Calculated properties

the study of adsorption in HSE06+D4 (starting from r2SCAN's structures) run on pyrophanite (manganese metatitanate), (0001) slab finished: ΔE_H* (HSE06+D4) = 0.84 eV, ΔE_ads(CH₃) at the HSE06-D4 level = 1.24 eV, ΔΔE_ads(H − CH₃) with the D4-corrected HSE06 hybrid functional = -0.39 eV
the study of adsorption in HSE06+D4 (starting from r2SCAN's structures) run on PrVO4 (I41/amd), (100) surface finished: ΔE_H* (HSE06+D4) = -0.213 eV
the study of adsorption in HSE06+D4 (starting from r2SCAN's structures) run on zinc-blende CoO (F-43m), (110) surface finished: ΔE_H* (HSE06+D4) = 0.22 eV
the study of adsorption in HSE06+D4 (starting from r2SCAN's structures) run on BaInAlTe4 (P4/nbm), (100) surface finished: ΔE_H* (HSE06+D4) = 1.35 eV
the study of adsorption in HSE06+D4 (starting from r2SCAN's structures) run on orthorhombic Au₂AgCa₂ (Immm), (112) slab finished: ΔE_H* (HSE06+D4) = -0.25 eV, ΔE_Cl* (HSE06+D4) = -2.52 eV, HSE06-D4 adsorption energy of H relative to that of Cl = 2.27 eV
the study of adsorption in HSE06+D4 (starting from r2SCAN's structures) run on trigonal Sn₂AlCo₂ (P-3m1), (0001) slab finished: ΔE_H* (HSE06+D4) = -0.16 eV, ΔE_ads(CO) at the HSE06-D4 level = -1.23 eV, ΔΔE_ads(H − CO) with the D4-corrected HSE06 hybrid functional = 1.07 eV
the study of adsorption in HSE06+D4 (starting from r2SCAN's structures) run on beta-niobium hemicarbide (P-31m), (10-11) slab finished: ΔE_H* (HSE06+D4) = -1.05 eV
the study of adsorption in HSE06+D4 (starting from r2SCAN's structures) run on tetragonal ordered Hf₂.₅Zr₀.₅Os₂ (P4/mmm), (001) slab (remark: on one of two sides that nearly tie) finished: ΔE_H* (HSE06+D4) = -1.16 eV